First-principles data

| crystal | symmetry | functional | remark | near-Fermi-level density of states (DOS, window half-width ≈ 0.4 eV) [states/eV per atom] |
|---|---|---|---|---|
| NiZn₂K₃Na₃O₆ | P31m | r2SCAN | doubtful: the average over energy may be far from the value at the Fermi level itself, and can even change the other way | 0.285 |